{"formula": "MgPdIn4", "sg": "I4/mcm", "xc": "linear response in r²SCAN", "λe-ph": 0.53}
{"formula": "Ba3Ta4O12", "sg": "Im-3m", "xc": "r²SCAN", "width of the spectral range with hyperbolic behavior [eV]": 0.00, "smallest principal value of ħω_p [eV]": 3.70, "principal plasma energy ratio ħω_p,mid/ħω_p,max": 1, "visible light transmittance of a film 10 nm thick [%]": 98, "Q_LSP (−ε′/ε″) at 633 nm": 0.00, "polarization-dependent reflectance difference (633 nm) [points]": 0}
{"formula": "ErIrGe", "sg": "Pnma", "xc": "r²SCAN", "mass density [g/cm³]": 13.02, "formation energy with respect to competing phases [meV per atom]": 28, "density of states at the Fermi energy [per eV per atom]": 0.50}
{"formula": "rock salt scandium monoselenide", "sg": "Fm-3m", "xc": "PBEsol with the coupling to phonons", "Sommerfeld coefficient [mJ/(mol K²)]": 5.32}
{"formula": "ordered AgInTe0.5S1.5", "sg": "C2", "case": "temperature: 300, mass of: Ag, mass: 300.0", "xc": "Boltzmann equation in the hybrid HSE06, with Ag's mass set to 300", "HSE06 Boltzmann-transport mean phonon thermal conductivity at 300 K with mass substitution on one element [W/(m K)]": 0.70, "phonon thermal conductivity κph in the best heat-conducting direction at 300 K from HSE06 Boltzmann transport, with the mass of one atomic species altered [W/(m K)]": 0.81, "smallest eigenvalue of κ_lat (HSE06, phonon BTE, T = 300 K, one element's mass altered) [W/(m K)]": 0.63, "ratio of maximum to minimum directional lattice thermal conductivity at 300 K from the Boltzmann transport equation with HSE06 and a modified atomic mass for one element": 1.30, "average isotopically pure lattice thermal conductivity at 300 K (BTE, HSE06, atomic mass of one element changed) [W/(m K)]": 0.71, "average phonon linewidth-to-frequency ratio at 300 K from the HSE06 Boltzmann transport equation with the mass of one element altered [%]": 3.32}
{"formula": "CuCd2GaTe4", "sg": "I-4", "xc": "r²SCAN", "magnetic moment [μ_B/atom]": 0.00}
{"formula": "ThHf2Co9", "sg": "R-3m", "xc": "r²SCAN", "heat of formation [eV atom⁻¹]": -0.16}
{"formula": "GaTi4S8", "sg": "F-43m", "xc": "r²SCAN", "shear modulus of elasticity [GPa]": 38, "Young's modulus of elasticity [GPa]": 97}
{"formula": "Ga5As3Se3", "sg": "Pmm2", "case": "(100)-oriented surface", "xc": "r²SCAN", "surface energy γ [J/m2]": 0.56}
{"formula": "Ta5Si3N", "sg": "P63/mcm", "xc": "r²SCAN", "atomic volume [A^3/atom]": 14.3}
{"formula": "V6MoMn", "sg": "P4/mmm", "xc": "r²SCAN", "calculated bandgap [eV]": 0.00}
{"formula": "HfZrN", "sg": "Cmmm", "xc": "r²SCAN", "mass density [g/cm³]": 9.97, "formation energy with respect to competing phases [meV per atom]": 9, "atomization energy per atom [eV atom⁻¹]": 6.98, "density of states at the Fermi energy [per eV per atom]": 0.41}
{"formula": "Sc2Ti2O7", "sg": "C2/m", "xc": "DD-r²SCANH", "calculated bandgap [eV]": 6.38}
{"formula": "LaCrO4Cl", "sg": "C2/m", "xc": "r²SCAN+U with independent particles and r²SCAN+U's gap, at long wavelengths", "zero-frequency birefringence at the independent-particle level": 0.182, "independent-particle refractive index in the long-wavelength limit": 2.14}
{"formula": "Sr2CaSn5", "sg": "Cmcm", "case": "(110)-oriented surface", "xc": "r²SCAN", "work function φ [eV]": 3.25}
{"formula": "B20 CoSi", "sg": "P213", "case": "(201) surface, no spin", "experimental value": "CoSi (P213): work function 4.87 eV (polycrystal)", "xc": "r²SCAN", "work function φ [eV]": 4.89}
{"formula": "LaTi4S8", "sg": "R-3m", "xc": "a learned potential, Reuss's bound at 300 K, on a structure that the potential relaxed and DFT didn't", "Reuss bulk modulus at 300 K from a machine-learning interatomic potential [GPa]": 58.7}
{"formula": "Pd2In", "sg": "Pnma", "case": "(013)-oriented surface", "xc": "r²SCAN", "surface energy γ [J/m2]": 1.22}
{"formula": "Al2TeS2", "sg": "I4_1md", "xc": "PBEsol, with HSE06's band energies", "hole weighted mobility μw (mobility × DOS mass^(3/2)) [cm² V⁻¹ s⁻¹]": 71, "in-plane hole mobility (ab plane of a tetragonal, trigonal or hexagonal crystal) [cm² V⁻¹ s⁻¹]": 4}
{"formula": "Cu5O2(AsO4)2", "sg": "P-1", "case": "temperature: 300", "xc": "Boltzmann equation in PET-OMat, on a structure that the potential relaxed and DFT didn't", "remark": "without scattering by spins", "κph,b (300 K, MLIP + BTE) [W/(m K)]": 2.64, "c-axis κ_lat at 300 K from Boltzmann transport with a machine-learned force field [W/(m K)]": 2.44}
{"formula": "roterbärite (BiCuPdSe3)", "xc": "Boltzmann equation in the hybrid HSE06", "relative weight of the Wigner coherence term in κ_lat at 300 K (BTE with the HSE06 hybrid functional) [%]": 7.95, "κL anisotropy (max/min) at 300 K from the HSE06 phonon BTE": 1.96, "lowest directional lattice thermal conductivity at 300 K from the Boltzmann transport equation with HSE06 [W/(m K)]": 1.11, "mean ratio of phonon linewidth to phonon frequency at 300 K from the Boltzmann equation with HSE06 force constants [%]": 2.51, "directionally averaged HSE06 κL at 300 K [W/(m K)]": 1.5}
{"formula": "Sr3MoO6", "sg": "R-3", "xc": "r²SCAN with the gap of HSE06, with independent particles", "largest principal refractive index at 532 nm": 2.12}
{"formula": "BaGdCl5", "sg": "C2/c", "xc": "r²SCAN+rVV10", "heat of formation [eV atom⁻¹]": -2.85}
{"formula": "InGeSe", "sg": "R-3m", "case": "start: r²SCAN", "xc": "G0W0@r²SCAN", "minimum direct band gap Eg (G0W0 on r2SCAN) [eV]": 0.78, "smallest vertical gap minus band gap by single-shot GW on r2SCAN orbitals [eV]": 0.00}
{"formula": "Ti5Ge2C3", "sg": "R-3m", "xc": "PBEsol", "ρ(300 K) [micro-ohm cm]": 15.8}
{"formula": "CaNiSi2", "sg": "Cmcm", "xc": "phonons alone in r²SCAN, at 300 K", "electron MFP at 300 K from r²SCAN [nm]": 7.5}
{"formula": "Mg5CdS6", "sg": "C2/m", "xc": "r²SCAN's bands fitted to HSE06's (with spin-orbit coupling)", "signed HSE06+SOC energy gap of the underlying bands (negative = overlap) [eV]": 3.06}
{"formula": "Mg2CdZn2S5", "sg": "Cmc21", "xc": "r²SCAN", "heat of formation [eV atom⁻¹]": -1.21}
{"formula": "Bi2InSe4", "sg": "R-3m", "xc": "r²SCAN+rVV10", "mass density [g/cm³]": 7.27, "formation energy with respect to competing phases [meV per atom]": 65, "atomization energy per atom [eV atom⁻¹]": 3.09, "density of states at the Fermi energy [per eV per atom]": 0.85}
{"formula": "ZnCN2", "sg": "I-42d", "xc": "a fit to the RPA's screening (on r²SCAN's bands)", "reciprocal screening length [Å⁻¹]": 1.33}
{"formula": "La2SiP", "sg": "Cmcm", "xc": "r²SCAN", "Δω = ω(compressed) − ω0 of the highest Raman-active mode at 1% linear compression [cm^-1]": 17.9}
{"formula": "CdNi2F6", "sg": "P-31m", "xc": "r²SCAN+U", "shear modulus of elasticity [GPa]": 34, "Young's modulus of elasticity [GPa]": 91}